Simulation summary

compound & case & functional & remark & mean reaction energy (from zero up to this coverage) [eV] & mean reaction energy (from 10.5 per nm² up to this coverage) [eV] \\
\hline
initially bare Rh(100), after adsorbing 13.9 S per nm² & reaction 1/2 S2(g) → S(surface), 1.15 nm² cell & rev-vdW-DF2//r2SCAN+rVV10 & r2SCAN+rVV10 missed its lab check; a rebuilt layer, which a real surface needn't reach; r2SCAN+rVV10's magnetism here may be an artefact & -2.26 & -1.11 \\